Simulation summary

Compound	Symmetry	Theory	Total magnetic moment per atom [μB/atom]
V₂ZrTe₆	#12	r2SCAN+rVV10	0.34
TaCoRh	P63/mmc	r2SCAN meta-GGA	0.00
Ir₅CrV₂	#55	r2SCAN meta-GGA	0.00
In₃Pt₂Gd₃	#189	r2SCAN meta-GGA	0.00
Rb3Mn2Br4Cl3	Immm	r2SCAN+U+rVV10	0.00
SrFe2Sn2	Pmmn	r2SCAN meta-GGA	0.00
Mn₄Nb₃B₇	#63	r2SCAN meta-GGA	0.49
HfCr5P3	P21/m	r2SCAN meta-GGA	0.00
C9H14GdN3O10	P-1	r2SCAN+rVV10	0.19
RuV₂Zr₂	#139	r2SCAN meta-GGA	0.00
Co₆Ti₇	#166	r2SCAN meta-GGA	0.00
NiEuAs₂	#63	r2SCAN meta-GGA	0.00
Au₉Ag₂Mn	#123	r2SCAN meta-GGA	0.00
Ti₂MgO₄	#1	r2SCAN+U	0.14
RhSc₃	#62	r2SCAN meta-GGA	0.00
Ni₄V₂ZrAs₄	#6	r2SCAN meta-GGA	0.00
AgPdTiZr	#99	r2SCAN meta-GGA	0.00
NbTlLiCl₆	#163	r2SCAN+rVV10	0.11
CuRaSi₂O₆	#139	r2SCAN meta-GGA	0.00
In₂FeO₄	#141	r2SCAN+U	0.00
PtRuGd₂	#123	r2SCAN meta-GGA	3.50
MoMnGaC	P63mc	r2SCAN meta-GGA	0.52
CeCO₃F	#190	r2SCAN+U	0.17
Co₂K₄Rb₂O₅	#136	r2SCAN+U	0.00